Simulation summary

At the HISS level, V_O + F near the interface of m-HfO2(001) on amorphous SiO2 (located in the monoclinic-phase HfO2, 2.5 Å off interface #1) (remark: one site in one model; not checked against measurements) shows an E_bind of F (isolated-atom reference, positive = stable against loss of the atom), same charge +1 with and without the atom of 6.88 eV, a binding energy (positive if bound) relative to a free F atom (Fermi level at the VBM of monoclinic HfO2) of 2.69 eV, a binding energy (positive if bound) relative to a free F atom (Fermi level at mid-gap of monoclinic HfO2) of 5.95 eV and a binding energy (positive if bound) relative to a free F atom (Fermi level at the CBM of monoclinic HfO2) of 3.53 eV.
According to RPBE//rev-vdW-DF2, AlH3(N(CH3)3) adsorbed on Mo(110) precovered with 8.0 Cl per nm² (surface cell area 1.12 nm²) (remark: the same calculation in rev-vdW-DF2 missed its lab check on clean surfaces; the layer rearranges into a higher form than its reference, and a lower one may exist; it may split as it lands) has an adsorption energy, with more negative values meaning stronger binding of -0.32 eV.
At the HISS level, the N_O defect in a-In-Ga-Zn-O with a cation ratio of In:Ga:Zn = 2:3:1 (remark: a learned potential made the glass; not checked against measurements, and a related check on crystals missed; a single hole may be bound too weakly) shows a std. dev. of the charge-state transition level ε(+1/0) over sites of 0.67 eV and a standard deviation over sites of the (+1/0) transition level above the valence band maximum of 0.61 eV.
According to r²SCAN, a Ga atom (bonded to 4 O at 1.80 to 1.90 Å) in a-In-Ga-O (cation ratio In:Ga = 1:1) (pristine structure from quench run 6) (remark: such values missed their lab check; a learned potential made the glass) has a ⁷¹Ga NMR quadrupolar coupling parameter C_Q of -23.6 MHz and a quadrupolar asymmetry parameter ηQ of 0.41.